formula  symmetry  theory  result
A15 AuZr3  Pm-3n  r2SCAN  average net Bader charge per Zr atom 0.79 e; average net Bader charge per Au atom -2.38 e
Mo3YLiO8  P3m1  r2SCAN+U  Li–O nearest-neighbor distance 1.75 Å; Mo–O nearest-neighbor distance 2.01 Å; Y–O nearest-neighbor distance 2.31 Å
MnLiP3O9  P212121  r2SCAN+U  mean atomic volume 11.5 Å³ per atom
CrSr3N4  Pbca  r2SCAN  conduction-band effective mass 1.60 mₑ